DFT results

1. crystalline Ta3Mo deposited on a-Al2O3: r2SCAN meta-GGA (remark: a learned potential made the glass) work function of the separated electrode 4.704 eV, ideal work of separation with unrelaxed surfaces 2.768 J m⁻²
2. PdW on amorphous ZrO2: r2SCAN meta-GGA (remark: a learned potential made the glass) work function of the separated electrode 4.417 eV, ideal work of separation with unrelaxed surfaces 1.726 J m⁻²